DFT results

According to RPBE//rev-vdW-DF2, the dissociation of adsorbed BH3 into BH2* and H* on Ir(111) bearing 1.9 hexafluoroacetylacetonate per nm² (1.61 nm² cell, hfac: hexafluoroacetylacetonate) (remark: any barrier to entering the layer is left out; no saddle was found on the path) has an E_max of the proposed path vs. gas-phase reactant of -1.67 eV.
At the optB88-vdW//rev-vdW-DF2 level, the reaction Ti(N(CH3)2)3(Cp)* → Ti(CH3NCH2)(N(CH3)2)2(Cp)* + H* on Si-terminated C54-TiSi2(111) precovered with 13.2 H per nm² (1.82 nm² cell) (remark: the same calculation in rev-vdW-DF2 missed its lab check on clean surfaces' barriers; the layer has a lower arrangement that the search missed; the surface itself rearranges; counts from the reactant's rearranged layer; the top may be too high, as its layer is in a higher form than the reactant's; the search may have missed a lower arrangement of the layer; may include a further rebuilding of the surface; no saddle, and the path may rise further) shows an E_max of the proposed path vs. gas-phase reactant of 0.19 eV.